Ni6GaSi (space group P4/mmm, tetragonal) was studied in DFT (PBE), where its maximum local spin moment equals 0.155 Bohr magnetons.
A sheet of MnPtSe2S2 was studied in DFT (PBE), where its maximum local spin moment equals 3.019 Bohr magnetons and its mixing enthalpy ΔH_mix with respect to MnPtS4 and MnPtSe4 in the same 2D structure equals 2.374 meV/atom.
Hf2Ti2VN5 (space group Imm2, orthorhombic) was studied in vdW-DF-cx (remark: doubtful), where its maximum local spin moment equals 0.366 Bohr magnetons.
Within WC, Ga_Ge in alpha-quartz germania (space group P3121, trigonal) (16.7% Ga-doped) (remark: doubtful: the result may owe much to the strain of another method's geometry) is found to have a maximum local spin moment of 0.342 Bohr magnetons.